Calculated properties

When an S atom (bonded to 4 F, and to 2 Si of the surface) of intact adsorbed SF4 on unpassivated silicon (100) in the p(2×2) tilted-dimer structure (coverage 0.85 per nm²) is calculated with r2SCAN ΔSCF on r2SCAN+rVV10 geometries (remark: its lab check passed, but had no case like this; at best metastable, as a reacted form is lower; less sure, as electrons probably drifted into a level that the hole pulls down), the core-level S 2p3/2 binding energy (from the vacuum level of the adsorbate-free surface, calibrated to one measured line) is 172.21 eV.
When an S atom (bonded to 3 Si of the surface) of adsorbed atomic S on bare CoSi₂(111) slab whose topmost trilayer is Si–Co–Si (coverage 0.91 per nm²) is calculated with r2SCAN ΔSCF on r2SCAN+rVV10 geometries (remark: its lab check passed, but had no case like this; a bond of the surface opens), the core-level S 2p3/2 binding energy (from the Fermi level, calibrated to one measured line) is 161.64 eV.
When an S atom (bonded to 2 Ru and Al of the surface) of reacted H2S (split into S (on Al and Ru) and 2 × H (on Ru)) on pristine RuAl (110) facet (coverage 1.00 per nm²) is calculated with r2SCAN ΔSCF on r2SCAN+rVV10 geometries (remark: its lab check passed, but had no case like this; other products may be lower), the core-level S 2p3/2 binding energy (from the Fermi level, calibrated to one measured line) is 161.09 eV.
When an S atom (in C2H5S; bonded to C, and to N and Si of the surface) of reacted EtSH (split into C2H5S (on N and Si) and H (on Si)) on bare β-Si3N4(0001) (coverage 0.67 per nm²) is calculated with HSE06 ΔSCF on r2SCAN+rVV10 geometries (remark: its lab check passed, but had no case like this; the surface is metastable, as it has a lower form; other products may be lower), the core-level S 2p3/2 binding energy (from the vacuum level of the adsorbate-free surface, calibrated to one measured line) is 170.63 eV.
We ran r2SCAN ΔSCF on r2SCAN+rVV10 geometries on an S atom (in a molecule with no bond to the surface; bonded to H and C; accepting an H bond from O, donating an H bond to O) of intact adsorbed PhSH on non-crystalline SiO₂ carrying 4.1 OH per nm² of surface (coverage 0.69 per nm²) (remark: its lab check passed, but had no case like this; one small patch, and a learned potential made the glass; the surface is metastable, as it has a lower form) and found that its core-level S 2p3/2 binding energy (from the vacuum level of the adsorbate-free surface, calibrated to one measured line) is 169.08 eV.
We ran PBEsol ΔSCF on r2SCAN+rVV10 geometries on an S atom (bonded to 2 C, and to Rh of the surface) of intact adsorbed thiophene on uncovered (111) face of rhodium (coverage 1.01 per nm²) (remark: its lab check passed, but had no case like this; at best metastable, as a reacted form is lower) and found that its core-level S 2p3/2 binding energy (from the Fermi level, calibrated to one measured line) is 163.59 eV.
When an S atom (bonded to 3 Ru of the surface) of reacted COS (split into CO (on Ru) and S (on Ru)) on bare Ru(0001) (coverage 0.99 per nm²) is calculated with PBEsol ΔSCF on r2SCAN+rVV10 geometries (remark: its lab check passed, but had no case like this; other products may be lower), the core-level S 2p3/2 binding energy (from the Fermi level, calibrated to one measured line) is 161.68 eV.
We ran r2SCAN ΔSCF on r2SCAN+rVV10 geometries on an S atom (bonded to 2 H, and to Ti of the surface) of intact adsorbed H2S on bare, unpassivated (001) surface of the C54 polymorph of TiSi₂ (coverage 0.64 per nm²) (remark: its lab check passed, but had no case like this; the thin slab distorts; the surface is metastable, as it has a lower form; at best metastable, as a reacted form is lower) and found that its core-level S 2p3/2 binding energy (from the Fermi level, calibrated to one measured line) is 164.34 eV.
We ran PBEsol ΔSCF on r2SCAN+rVV10 geometries on an S atom (bonded to H and C, and to Ti of the surface) of intact adsorbed EtSH on hydroxylated anatase TiO2(001), with 4.7 terminal OH per nm² (coverage 0.78 per nm²) (remark: its lab check passed, but had no case like this; the real surface's full reconstruction is left out) and found that its core-level S 2p3/2 binding energy (from the vacuum level of the adsorbate-free surface, calibrated to one measured line) is 168.93 eV.
When an S atom (bonded to O of the surface; accepting 2 H bonds from O) of adsorbed atomic S on hydroxylated α-Al2O3(0001), with 15.3 bridging OH per nm² (coverage 0.73 per nm²) is calculated with r2SCAN ΔSCF on r2SCAN+rVV10 geometries (remark: its lab check passed, but had no case like this; less sure, as electrons probably drifted into a level that the hole pulls down), the core-level S 2p3/2 binding energy (from the vacuum level of the adsorbate-free surface, calibrated to one measured line) is 166.22 eV.
When an S atom (in ClOS; bonded to O and Cl, and to O of the surface) of reacted SOCl2 (split into ClOS (on Hf and O) and Cl (on Hf)) on hydroxylated m-HfO₂(1̄11) with terminal and bridging OH coverages of 2.3 and 2.3 nm⁻² (coverage 0.76 per nm²) is calculated with HSE06 ΔSCF on r2SCAN+rVV10 geometries (remark: its lab check passed, but had no case like this; other products may be lower; less sure, as electrons probably drifted into a level that the hole pulls down), the core-level S 2p3/2 binding energy (from the vacuum level of the adsorbate-free surface, calibrated to one measured line) is 173.01 eV.
We ran r2SCAN ΔSCF on r2SCAN+rVV10 geometries on an S atom (bonded to C, and to Ir of the surface) of intact adsorbed COS on Ir(111) surface with a 1/4 ML (2×2) oxygen overlayer in fcc hollow sites (coverage 0.98 per nm²) (remark: its lab check passed, but had no case like this; at best metastable, as a reacted form is lower) and found that its core-level S 2p3/2 binding energy (from the Fermi level, calibrated to one measured line) is 161.17 eV.
We ran r2SCAN ΔSCF on r2SCAN+rVV10 geometries on an S atom (bonded to 4 W of the surface) of reacted H2S (split into S (on W) and 2 × H (on W)) on uncovered (110) face of tungsten (coverage 0.88 per nm²) (remark: its lab check passed, but had no case like this; other products may be lower) and found that its core-level S 2p3/2 binding energy (from the Fermi level, calibrated to one measured line) is 161.85 eV.
When an S atom (in CH3O3S; bonded to 3 O and C) of the adsorbed product of the step OH* + MeSO3H → O3SMe* + H2O on hydroxyl-terminated MgO(111) with 13.1 bridging OH groups per square nanometer (coverage 1.09 per nm²) is calculated with r2SCAN ΔSCF on r2SCAN+rVV10 geometries (remark: its lab check passed, but had no case like this; the product may have lower forms), the core-level S 2p3/2 binding energy (from the vacuum level of the adsorbate-free surface, calibrated to one measured line) is 171.69 eV.
When an S atom (in OS; bonded to O, and to 2 Cu of the surface) of reacted SOCl2 (split into OS (on Cu) and 2 × Cl (on Cu)) on uncovered (111) face of copper (coverage 1.14 per nm²) is calculated with PBEsol ΔSCF on r2SCAN+rVV10 geometries (remark: other products may be lower), the core-level S 2p3/2 binding energy (from the Fermi level, calibrated to one measured line) is 162.39 eV.
When an S atom (bonded to H and C, and to Ga of the surface; donating an H bond to O) of intact adsorbed EtSH on non-crystalline InGaZnO₄ carrying 6.9 OH per nm² of surface (coverage 0.86 per nm²) is calculated with HSE06 ΔSCF on r2SCAN+rVV10 geometries (remark: its lab check passed, but had no case like this; one small patch, and a learned potential made the glass; the surface is metastable, as it has a lower form), the core-level S 2p3/2 binding energy (from the vacuum level of the adsorbate-free surface, calibrated to one measured line) is 168.57 eV.
When an S atom (bonded to H and C, and to In of the surface) of intact adsorbed EtSH on pristine InP (110) facet (coverage 0.68 per nm²) is calculated with HSE06 ΔSCF on r2SCAN+rVV10 geometries (remark: its lab check passed, but had no case like this), the core-level S 2p3/2 binding energy (from the vacuum level of the adsorbate-free surface, calibrated to one measured line) is 168.69 eV.
We ran r2SCAN ΔSCF on r2SCAN+rVV10 geometries on an S atom (in C2H5S; bonded to C, and to 3 Co of the surface) of reacted EtSH (split into C2H5S (on Co) and H (on Co)) on uncovered (0001) face of cobalt (coverage 1.19 per nm²) (remark: its lab check passed, but had no case like this; other products may be lower) and found that its core-level S 2p3/2 binding energy (from the Fermi level, calibrated to one measured line) is 162.17 eV.
We ran r2SCAN ΔSCF on r2SCAN+rVV10 geometries on an S atom (bonded to H and C) of gaseous ethanethiol (EtSH) (isolated molecule) and found that its core-level S 2p3/2 binding energy (from the vacuum level, calibrated to one measured line) is 169.17 eV, its core-level S 2p3/2 binding-energy shift (relative to S bonded to 2 H in gaseous H2S) is -1.03 eV, its initial-state part of the S 2p3/2 shift (relative to S bonded to 2 H in gaseous H2S) is -0.43 eV and its final-state (screening) part of the S 2p3/2 shift (relative to S bonded to 2 H in gaseous H2S) is -0.60 eV.
We ran RPBE ΔSCF on r2SCAN+rVV10 geometries on an S atom (bonded to H and C) of gaseous methanethiol (MeSH) (isolated molecule) and found that its core-level S 2p3/2 binding energy (from the vacuum level, calibrated to one measured line) is 169.45 eV and its core-level S 2p3/2 binding-energy shift (relative to S bonded to 2 H in gaseous H2S) is -0.75 eV.
We ran RPBE ΔSCF on r2SCAN+rVV10 geometries on an S atom (bonded to H and C, and to Mo of the surface) of intact adsorbed PhSH on Mo(110) surface with a 1/2 ML (2×1) oxygen overlayer in threefold sites (coverage 0.89 per nm²) (remark: its lab check passed, but had no case like this) and found that its core-level S 2p3/2 binding energy (from the Fermi level, calibrated to one measured line) is 163.90 eV.
We ran RPBE ΔSCF on r2SCAN+rVV10 geometries on an S atom (bonded to 6 F) of gaseous sulfur hexafluoride (SF6) (isolated molecule) and found that its core-level S 2p3/2 binding energy (from the vacuum level, calibrated to one measured line) is 179.56 eV and its core-level S 2p3/2 binding-energy shift (relative to S bonded to 2 H in gaseous H2S) is 9.36 eV.
We ran r2SCAN ΔSCF on r2SCAN+rVV10 geometries on an S atom (bonded to C) of gaseous carbonyl sulfide (COS) (isolated molecule) and found that its core-level S 2p3/2 binding energy (from the vacuum level, calibrated to one measured line) is 170.69 eV, its core-level S 2p3/2 binding-energy shift (relative to S bonded to 2 H in gaseous H2S) is 0.49 eV, its initial-state part of the S 2p3/2 shift (relative to S bonded to 2 H in gaseous H2S) is 0.81 eV and its final-state (screening) part of the S 2p3/2 shift (relative to S bonded to 2 H in gaseous H2S) is -0.32 eV.
We ran r2SCAN ΔSCF on r2SCAN+rVV10 geometries on an S atom (bonded to 2 Ni and 2 Al of the surface) of reacted COS (split into CO (on Ni) and S (on Al and Ni)) on pristine NiAl (110) facet (coverage 1.08 per nm²) (remark: its lab check passed, but had no case like this; other products may be lower) and found that its core-level S 2p3/2 binding energy (from the Fermi level, calibrated to one measured line) is 161.43 eV.